Calculated properties

When P4_2/nmc Nb4O5 (100)/F-43m GaAs (110) is calculated with r²SCAN+rVV10 (remark: this method failed a lab check: work of separation), the work of separation is 2.02 J/m².

We ran r²SCAN+rVV10 on Ag (001) in contact with MgGa2O4 (001) (remark: this method failed a lab check: a work of adhesion's change between two substrates) and found that its work of separation is 0.87 J/m², its work of adhesion (at most twice the metal's surface energy) is 0.87 J/m² and its contact angle is 109 degrees.

When W (110) in contact with NaF (001) is calculated with r²SCAN+rVV10, the spacing is 2.40 Å.

When amorphous AlYO3 on 4H-SiC is calculated with dielectric-dependent PBE0 (remark: a learned potential made the glass), the theoretical insulator gap is 6.418 eV.